Computed values

Q: What does BEEF-vdW on rescaled rev-vdW-DF2 geometries give for one niobium atom incorporated on the nickel sublattice of NiSi at 0.3 Å below the Ni/Si-terminated (111) face (axes b < a < c, Nb relaxes off the site) (remark: the same calculation in rev-vdW-DF2 missed its lab check on pure metals)?
A: The formation energy of substitutional Nb on the Ni site, referenced to solid Nb and ferromagnetic solid Ni is 0.75 eV and the energy of the impurity at this site relative to the same kind of site 4.0 Å deep (negative means more stable here) is -0.78 eV.

Task: estimate the BEEF-vdW on rescaled rev-vdW-DF2 geometries result for the Si-terminated C54-TiSi₂(111) surface with one Si atom at 3.1 Å depth replaced by Ta (axes a < b < c) (remark: the same calculation in rev-vdW-DF2 missed its lab check on pure metals; the clean surface is partly reconstructed).
Answer: substitution energy of Ta for Si relative to bulk Ta and bulk Si 0.99 eV and energy of the impurity at this site relative to the same kind of site 4.4 Å deep (negative means more stable here) -0.56 eV

Q: What does r2SCAN+rVV10 on rescaled rev-vdW-DF2 geometries give for Ta in place of one Mo atom 1.1 Å below the Si-terminated tetragonal MoSi2(112) surface (remark: the same calculation in rev-vdW-DF2 missed its lab check on pure metals)?
A: The substitution energy of Ta for Mo relative to bulk Ta and bulk Mo is 0.30 eV and the energy of the impurity at this site relative to the same kind of site 5.0 Å deep (negative means more stable here) is -0.27 eV.

Task: estimate the RPBE on rescaled rev-vdW-DF2 geometries result for the Rh(110) slab with a single Mg-for-Rh substitution at 1.2 Å depth (remark: the same calculation in rev-vdW-DF2 missed its lab check on pure metals).
Answer: substitution energy of Mg for Rh relative to bulk Mg and bulk Rh -0.98 eV and energy of the impurity at this site relative to the same kind of site 5.2 Å deep (negative means more stable here) -0.17 eV

Task: estimate the rev-vdW-DF2 result for one Ti atom filling a single Nb vacancy 1.2 Å beneath the Si-terminated (101̄2) facet of NbSi₂ (remark: this method missed its lab check on pure metals).
Answer: substitution energy of Ti for Nb relative to bulk Ti and bulk Nb -0.14 eV and energy of the impurity at this site relative to the same kind of site 4.1 Å deep (negative means more stable here) -0.18 eV

Q: What does RPBE on rescaled rev-vdW-DF2 geometries give for the Ir(111) slab with a single Si-for-Ir substitution at 4.4 Å depth (remark: the same calculation in rev-vdW-DF2 missed its lab check on pure metals)?
A: The substitution energy of Si for Ir relative to bulk Si and bulk Ir is -0.25 eV.

Q: What does rev-vdW-DF2 give for the Ru(101̄0) slab with a single W-for-Ru substitution at 3.0 Å depth (remark: this method missed its lab check on pure metals)?
A: The substitution energy of W for Ru relative to bulk W and bulk Ru is -0.44 eV and the energy of the impurity at this site relative to the same kind of site 4.6 Å deep (negative means more stable here) is -0.18 eV.

Task: estimate the BEEF-vdW on rescaled rev-vdW-DF2 geometries result for substitutional Cu on one Si site 1.5 Å below the Si-terminated CoSi₂(111) surface (Cu relaxes off the site) (remark: the same calculation in rev-vdW-DF2 missed its lab check on pure metals; the thin clean slab is slightly more stable with its upper planes slid).
Answer: substitution energy of Cu for Si relative to bulk Cu and bulk Si 1.01 eV and energy of the impurity at this site relative to the same kind of site 6.1 Å deep (negative means more stable here) -0.23 eV